{"formula": "RhCo2", "sg": "P-3m1", "xc": "vdW-DF-cx", "volume [Å³/atom]": 12}